{"compound": "germanium", "space_group": "Fd-3m", "system": "Te dopant on the Ge lattice site at the Shockley partial with 90° between its line and Burgers vector, Burgers vector 1/6⟨112⟩, line along ⟨110⟩, glide plane (111), core structure: glide set, with the double-period reconstruction, one defect per 16.1 Å of line", "method": "r²SCAN", "distance between Te and its closest neighboring atom at the core, charge +1 [Å]": 2.67, "Löwdin Q(Te), core site, charge state +1 [e]": 0.33, "Hirshfeld μ(Te), core site, charge state +1 [μB]": 0.08, "separation between the most favourable binding site and the centre of the dislocation core in charge state +1 [Å]": 2.9, "excess Voronoi volume, in the undecorated dislocation core, of the lowest-energy site for defect charge +1 [%]": 3.1}